| compound | symmetry | case | functional | remark | result |
|---|---|---|---|---|---|
| N₂O₃Zr₃ | Cm | vanadium incorporated on the zirconium sublattice, site 2a at 0.67 0 0.19 | r2SCAN with HSE06 band edges | further charges may be stable | zero phonon line (hole capture at charge 0) 1.99 eV; relaxation energy (hole capture at charge 0) 0.80 eV; mean phonon energy (hole capture at charge 0) 66 meV; lower bound on the Huang Rhys factor (hole capture at charge 0) 12.1; classical barrier to nonradiative capture (hole capture at charge 0) 0.45 eV; emission peak if radiative (hole capture at charge 0) 1.20 eV |
| AuCsNpTe₃ | Cmcm | - | r2SCAN+rVV10 | - | quadrupole coupling size (Au) 70.9 MHz; highest NQR line (Au) 35.7 MHz |
| Fe2Ni5Pd5 | C2/m | - | r2SCAN with spin–orbit coupling | - | orbital moments (spins along b, Fe) 0.054 μB; orbital moments (spins along [−0.23 0 1], Fe) 0.057 μB |
| BiO₂Sm₂ | I4/mmm | - | DFT (r2SCAN) | - | energy above hull 0.0 meV/atom; formation energy with spin-orbit coupling -2.880 eV/atom |